Simulation summary

formula	space group	theory	result
Pr3Al4AmO12	C2	r²SCAN shifted to the HSE06 gap	static refractive index n(0) 1.96; high-frequency dielectric constant 3.83; RI at 589 nm 1.99; long-wavelength refractive-index anisotropy 0.041; birefringence at 589 nm 0.073; Abbe's number 27
YCuSnSeS2	Cmcm	HSE	calculated energy gap 1.7 eV
YCrGeO5	Pbam	HSE	calculated energy gap 4.8 eV
Li4PaO5	I4/m	r²SCAN	O-site μ_spin magnitude (incl. SOC) 0.13 Bohr magnetons; net spin magnetic moment including spin–orbit interaction 0.79 μB per formula unit
ordered YAs0.75P0.25	Cmmm	r²SCAN	g(EF) 0.075 per eV per atom
Ca5Al6O14	Cmc21	r²SCAN	3p-projected electron count per Al site in the occupied bands 0.7; centroid of the occupied Al 3p PDOS (E_VBM = 0) -2.85 eV; 2p-projected electron count per O site in the occupied bands 5.3; centroid of the occupied O 2p PDOS (E_VBM = 0) -1.77 eV
La2Au3Al6	P-62m	r²SCAN	CIELAB lightness 77; CIELAB a* -4; yellowness (b*) 0.00; chroma C* 4
VPd6Sb	P4/mmm	r²SCAN	electric field gradient (EFG) Vzz at vanadium nuclei -1.91 ×10²¹ V/m²; vanadium electric field gradient (EFG) asymmetry parameter 0.00; unsigned quadrupole coupling constant (QCC) of V 2.41 MHz; frequency of the uppermost V NQR line 0.516 MHz; electric field gradient (EFG) Vzz at antimony nuclei 1.27 ×10²¹ V/m²; antimony electric field gradient (EFG) asymmetry parameter 0.00
Fe3Ni13	P-6m2	r²SCAN	nearest-neighbour Ni–Ni distance 2.44 Å; shortest Fe–Ni bond length 2.48 Å
CsPaBr4	C2/m	r²SCAN+rVV10	shortest Pa–Br bond length 2.98 Å; shortest Cs–Br bond length 3.57 Å
Sr2PtGa2	C2/m	r²SCAN	C44 25.3 GPa; C55 23.7 GPa; C66 19.4 GPa; C15 -6.4 GPa; C25 -5.9 GPa; C35 -10.2 GPa
(H3O)BF4	P-1	r²SCAN+rVV10	Bader volume averaged over H sites 1.2 Å³; Bader volume averaged over B sites 1.0 Å³; Bader volume averaged over O sites 16.1 Å³; Bader volume averaged over F sites 14.1 Å³
NbPt6Cu	P4/mmm	r²SCAN	unscreened Drude plasma energy 4.34 eV; minimum Drude plasma frequency over polarization directions 3.89 eV; solar-weighted absorptance of an optically thick sample 35 %; visible transmittance T_vis at a film thickness of 10 nm 8 %; spectral width of the hyperbolic regime 0.00 eV; mean interband ε″ (800–2500 nm) 46
La2MgVO6	R-3	r²SCAN+U	saturation magnetization 0.098 T
Mg3MoO6	R3	r²SCAN	ab-plane effective electron mass 2.2 m_e; electron mass parallel to the c-axis 8.4 m_e
Mg2InBi	P4/mmm	r²SCAN+rVV10	interband imaginary permittivity ε″ at 3 eV 14; interband imaginary permittivity ε″ at 5 eV 2.8
YCuMgSe3	Cmcm	r²SCAN	calculated energy gap 1.3 eV
Ca2MgNi4As3	P-4m2	r²SCAN	C_abs/V of a small sphere in water (400–700 nm) 26 μm²/μm³; C_abs/V of a small sphere in water (700–1350 nm) 7.4 μm²/μm³
Cu2C3S3	P-1	r²SCAN	Cu 3d contribution to N(EF) in states per eV per Cu atom 0.18; C 2p contribution to N(EF) in states per eV per C atom 0.039; S 3p contribution to N(EF) in states per eV per S atom 0.18
Y2Bi4S9	P-3c1	r²SCAN+rVV10	C11 98.5 GPa; C12 61.0 GPa; C13 56.2 GPa; C33 82.9 GPa; C44 26.3 GPa; C14 -3.7 GPa
BaSrNi2P2	P-3m1	r²SCAN	electric field gradient (EFG) Vzz at barium nuclei -18.5 ×10²¹ V/m²; barium electric field gradient (EFG) asymmetry parameter 0.00; unsigned quadrupole coupling constant (QCC) of Ba 106 MHz; frequency of the uppermost Ba NQR line 52.9 MHz; electric field gradient (EFG) Vzz at strontium nuclei -5.11 ×10²¹ V/m²; strontium electric field gradient (EFG) asymmetry parameter 0.00
V2MoSi6	C222	r²SCAN	average partial charge on vanadium by Bader partitioning 0.90 e; average partial charge on molybdenum by Bader partitioning 0.18 e; average partial charge on silicon by Bader partitioning -0.33 e
SrNi2As2	P4/nmm	r²SCAN	spectral width of the hyperbolic regime 0.00 eV; mean interband ε″ (800–2500 nm) 30
Y2NiRh4P3	P-4m2	r²SCAN	saturation magnetization 0.047 T; spin polarisation at the Fermi level -33 %
La6PtAu2N	P21/c	r²SCAN	La 5d contribution to N(EF) in states per eV per La atom 0.92; La 4f contribution to N(EF) in states per eV per La atom 0.087; Pt 5d contribution to N(EF) in states per eV per Pt atom 0.12; Au 5d contribution to N(EF) in states per eV per Au atom 0.057; N 2p contribution to N(EF) in states per eV per N atom 0.082
Na3CaPu2S6	C2/m	r²SCAN	Pu-site μ_spin magnitude (incl. SOC) 4.20 Bohr magnetons; net spin magnetic moment including spin–orbit interaction 8.69 μB per formula unit
Ni2TaAl	P63/mmc	r²SCAN	intensity reflection coefficient at 450 nm 53 %; intensity reflection coefficient at 550 nm 54 %; intensity reflection coefficient at 633 nm 48 %; intensity reflection coefficient at 650 nm 47 %
K5VO4F2	Amm2	r²SCAN	energy above the hull (EAH) 33 meV atom⁻¹; cohesive energy 4.36 eV per atom; mass per unit volume 2.56 g/cm3
In2CrGeSe6	C2/c	r²SCAN+rVV10	energy separation to the next valence band of the same spin 0.05 eV
YCu3Si2	C2/m	r²SCAN	shear modulus 60.8 GPa; elastic modulus 157 GPa; Poisson coefficient 0.29; mass per unit volume 6.13 g/cm3; incompressibility K 124 GPa; elastic anisotropy (universal index) 0.61
RaAg6F12	R-3m	r²SCAN	shortest Ag–F bond length 2.15 Å; shortest Ra–F bond length 2.82 Å
Fe6RhIr3	P21/m	r²SCAN	free-carrier plasma frequency 4.43 eV; square root of the mean-square Fermi velocity 4.75 ×10⁵ m/s; product of electrical resistivity ρ and carrier mean free path λ 16.5 ×10⁻¹⁶ Ω m²; ωp,min 4.32 eV; ħω_p (max) 4.56 eV; best-axis ρλ 15.9 ×10⁻¹⁶ Ω m²